DFT results

1. Cs2CaS2O8 (R-3m): MACE-MPA-0 (machine-learned potential) Hill shear modulus 8.37 GPa, modulus of elasticity (Hill average) 23.17 GPa, C<sub>11</sub> 53.55 GPa, C<sub>12</sub> 37.41 GPa, C<sub>13</sub> 19.01 GPa, C<sub>33</sub> 47.36 GPa
2. Ti2AuC (P63/mmc): PET-OMAD-S (machine-learned potential) Hill shear modulus 61.21 GPa, modulus of elasticity (Hill average) 162.4 GPa, C<sub>11</sub> 244.5 GPa, C<sub>12</sub> 103.8 GPa, C<sub>13</sub> 108.0 GPa, C<sub>33</sub> 279.6 GPa
3. niobium hafnium carbide NbHf<sub>5</sub>C<sub>6</sub> (P-3m1): PET-OMAD-S (machine-learned potential) Hill shear modulus 164.6 GPa, modulus of elasticity (Hill average) 401.2 GPa, C<sub>11</sub> 448.0 GPa, C<sub>12</sub> 121.0 GPa, C<sub>13</sub> 146.4 GPa, C<sub>33</sub> 416.4 GPa
4. Al<sub>2</sub>BP<sub>3</sub> (I-4m2): r²SCAN Hill shear modulus 66.39 GPa, modulus of elasticity (Hill average) 164.9 GPa, C<sub>11</sub> 199.7 GPa, C<sub>12</sub> 34.55 GPa, C<sub>13</sub> 72.13 GPa
5. Ba<sub>5</sub>N<sub>2</sub>S<sub>2</sub> (C2/m): SevenNet-0+D3(BJ) (machine-learned potential) Hill shear modulus 13.87 GPa, modulus of elasticity (Hill average) 36.94 GPa, highest Γ-point phonon frequency of the simulation cell 293.6 1/cm, Poisson's ratio (Voigt–Reuss–Hill average) 0.332, aggregate compressional wave velocity V<sub>P</sub> 3.415 km/s, transverse sound velocity v<sub>t</sub> of the polycrystalline aggregate 1.712 km/s
6. ordered Zr<sub>1.5</sub>Hf<sub>0.5</sub>Cu (P4/mmm): PET-OMat-S (machine-learned potential) Hill shear modulus 39.36 GPa, modulus of elasticity (Hill average) 105.0 GPa, C<sub>11</sub> 141.9 GPa, C<sub>12</sub> 75.55 GPa, C<sub>13</sub> 94.50 GPa, C<sub>33</sub> 137.4 GPa
7. sodium rhodium telluride NaRhTe<sub>2</sub> (R-3m): GGA-PBEsol Hill shear modulus 21.58 GPa, modulus of elasticity (Hill average) 55.80 GPa, C<sub>11</sub> 105.9 GPa, C<sub>12</sub> 36.70 GPa, C<sub>13</sub> 27.46 GPa
8. Rb2Ag2ThO4 (C2/m): SevenNet-l3i5 (machine-learned potential) Hill shear modulus 18.25 GPa, modulus of elasticity (Hill average) 48.55 GPa, Poisson's ratio (Voigt–Reuss–Hill average) 0.330, aggregate compressional wave velocity V<sub>P</sub> 3.408 km/s, transverse sound velocity v<sub>t</sub> of the polycrystalline aggregate 1.717 km/s, Debye temperature Θ<sub>D</sub> from the average sound velocity 210.0 K
9. ordered Ba<sub>0.5</sub>Sr<sub>1.5</sub>AuO<sub>2</sub>I (Cm): MACE-MPA-0 (machine-learned potential) Hill shear modulus 13.09 GPa, modulus of elasticity (Hill average) 35.42 GPa, highest Γ-point phonon frequency of the simulation cell 516.7 1/cm, Ba<sub>2</sub>AuO<sub>2</sub>I–Sr<sub>2</sub>AuO<sub>2</sub>I mixing energy (R-3m endmembers as reference) 6.032 meV/atom, Poisson's ratio (Voigt–Reuss–Hill average) 0.353, aggregate compressional wave velocity V<sub>P</sub> 3.157 km/s
10. intermetallic HfTaCu (P4/nmm): PET-MAD-S 1.6 (machine-learned potential) Hill shear modulus 46.46 GPa, modulus of elasticity (Hill average) 124.5 GPa, C<sub>11</sub> 154.3 GPa, C<sub>12</sub> 114.4 GPa, C<sub>13</sub> 110.4 GPa, C<sub>33</sub> 198.3 GPa
11. InAl6P7 (Imm2): MACE-MPA-0 (machine-learned potential) Hill shear modulus 42.50 GPa, modulus of elasticity (Hill average) 110.5 GPa, Poisson's ratio (Voigt–Reuss–Hill average) 0.300, empirically predicted hardness H<sub>V</sub> 6.418 GPa, aggregate compressional wave velocity V<sub>P</sub> 7.390 km/s, transverse sound velocity v<sub>t</sub> of the polycrystalline aggregate 3.948 km/s
12. SrCu<sub>2</sub>SiSe<sub>2</sub>Te<sub>2</sub> (C2): GGA-PBEsol Hill shear modulus 17.68 GPa, modulus of elasticity (Hill average) 45.25 GPa, Poisson's ratio (Voigt–Reuss–Hill average) 0.280, aggregate compressional wave velocity V<sub>P</sub> 3.245 km/s, transverse sound velocity v<sub>t</sub> of the polycrystalline aggregate 1.794 km/s
13. intermetallic ZrCu<sub>2</sub>Ga (P4/mmm): PET-OMAD-S (machine-learned potential) Hill shear modulus 48.48 GPa, modulus of elasticity (Hill average) 129.6 GPa, C<sub>11</sub> 173.4 GPa, C<sub>12</sub> 111.5 GPa, C<sub>13</sub> 113.3 GPa, C<sub>33</sub> 166.0 GPa
14. BaSrBi<sub>2</sub>O<sub>2</sub>Se<sub>3</sub> (Cm): SevenNet-l3i5 (machine-learned potential) Hill shear modulus 15.25 GPa, modulus of elasticity (Hill average) 39.23 GPa, highest Γ-point phonon frequency of the simulation cell 507.1 1/cm, Sr<sub>2</sub>Bi<sub>2</sub>O<sub>2</sub>Se<sub>3</sub>–Ba<sub>2</sub>Bi<sub>2</sub>O<sub>2</sub>Se<sub>3</sub> mixing energy (C2/m endmembers as reference) 2.952 meV/atom, Poisson's ratio (Voigt–Reuss–Hill average) 0.286, aggregate compressional wave velocity V<sub>P</sub> 2.830 km/s
15. yttrium scandium indium nitride YScInN<sub>3</sub> (P3m1): SG4 Hill shear modulus 107.8 GPa, modulus of elasticity (Hill average) 271.0 GPa, C<sub>11</sub> 356.3 GPa, C<sub>12</sub> 112.2 GPa, C<sub>13</sub> 98.77 GPa
16. RbTaOBr<sub>4</sub> (C2): SevenNet-l3i5+D3(BJ) (machine-learned potential) Hill shear modulus 10.91 GPa, modulus of elasticity (Hill average) 27.17 GPa, Poisson's ratio (Voigt–Reuss–Hill average) 0.245
17. Mg4PtCuGe2 (P-6m2): PET-OMat-S (machine-learned potential) Hill shear modulus 33.77 GPa, modulus of elasticity (Hill average) 87.66 GPa, C<sub>11</sub> 135.7 GPa, C<sub>12</sub> 81.48 GPa, C<sub>13</sub> 31.16 GPa, C<sub>33</sub> 110.2 GPa
18. K3AlGa2O6 (C2/m): GGA-PBEsol Hill shear modulus 67.98 GPa, modulus of elasticity (Hill average) 172.1 GPa, Poisson's ratio (Voigt–Reuss–Hill average) 0.266, aggregate compressional wave velocity V<sub>P</sub> 6.900 km/s, transverse sound velocity v<sub>t</sub> of the polycrystalline aggregate 3.897 km/s
19. ordered Mg<sub>0.2</sub>Hg<sub>0.8</sub>S<sub>0.6</sub>Te<sub>0.4</sub> (R3m): MACE-MPA-0 (machine-learned potential) Hill shear modulus 13.91 GPa, modulus of elasticity (Hill average) 37.43 GPa, C<sub>11</sub> 62.20 GPa, C<sub>12</sub> 34.57 GPa, C<sub>13</sub> 25.33 GPa, C<sub>33</sub> 68.77 GPa
20. calcium bismuth oxide Ca<sub>5</sub>Bi<sub>2</sub>O<sub>2</sub> (P4/mmm): MACE-MPA-0 (machine-learned potential) Hill shear modulus 28.65 GPa, modulus of elasticity (Hill average) 70.75 GPa, C<sub>11</sub> 68.06 GPa, C<sub>12</sub> 44.23 GPa, C<sub>13</sub> 22.44 GPa, C<sub>33</sub> 85.75 GPa
21. BaPdAgZn (R3m): MACE-MPA-0 (machine-learned potential) Hill shear modulus 17.20 GPa, modulus of elasticity (Hill average) 45.07 GPa, C<sub>11</sub> 78.75 GPa, C<sub>12</sub> 38.94 GPa, C<sub>13</sub> 19.37 GPa, C<sub>33</sub> 55.59 GPa
22. ordered InAs<sub>0.8</sub>Sb<sub>0.2</sub> (I-4m2): GGA-PBEsol Hill shear modulus 24.63 GPa, modulus of elasticity (Hill average) 63.90 GPa, C<sub>11</sub> 90.72 GPa, C<sub>12</sub> 25.84 GPa, C<sub>13</sub> 41.67 GPa, C<sub>33</sub> 73.05 GPa
23. intermetallic MgTaAu<sub>2</sub> (I4/mmm): PET-OMat-S (machine-learned potential) Hill shear modulus 42.15 GPa, modulus of elasticity (Hill average) 114.6 GPa, C<sub>11</sub> 208.4 GPa, C<sub>12</sub> 76.44 GPa, C<sub>13</sub> 121.4 GPa, C<sub>33</sub> 164.5 GPa
24. CrGe2 (I4/mmm): HSE Hill shear modulus 138.4 GPa, modulus of elasticity (Hill average) 326.5 GPa, C<sub>11</sub> 316.6 GPa, C<sub>12</sub> 97.57 GPa, C<sub>13</sub> 95.82 GPa, C<sub>33</sub> 317.2 GPa